Calculated properties

Si2Se2SO (space group C2) by r²SCAN+D3(BJ) (remark: doubtful: it includes the strain energy of another functional's geometry) → ΔH_mix relative to Si2S3O (C2) and Si2Se3O (C2) -0.805 meV atom⁻¹
Si4Se5SO2 (space group C2) by hybrid DFT (HSE06) (remark: doubtful: it includes the strain energy of another functional's geometry) → ΔH_mix relative to Si2S3O (C2) and Si2Se3O (C2) 2.407 meV atom⁻¹